DFT results

- the reaction H2O* → OH* + H* on Ru(0001) precovered with 2.9 tmm per nm², 1.02 nm² cell, tmm: trimethylenemethane: RPBE//rev-vdW-DF2 (remark: it binds differently on the clean surface) transition-state destabilization relative to the clean surface, both energies referenced to the gas (positive = less stable) 0.49 eV
- elementary step NH3* → NH2* + H* on EtCp-covered Rh(211) (1.7 EtCp nm⁻²), surface cell area 1.78 nm²: RPBE//rev-vdW-DF2 (remark: the clean surface's cell may differ in width) transition-state destabilization relative to the clean surface, both energies referenced to the gas (positive = less stable) 0.43 eV
- MoO2Br2(ads) → MoO2Br(ads) + Br(ads) on Mo(321) at a CO precoverage of 7.2 nm⁻², surface cell area 1.11 nm²: rev-vdW-DF2 (remark: this method missed its lab check on clean surfaces' barriers; the saddle has no imaginary mode on a rigid slab; the layer rearranges into a higher form than its reference, and a lower one may exist; the clean surface's value is doubtful) transition-state destabilization relative to the clean surface, both energies referenced to the gas (positive = less stable) 2.33 eV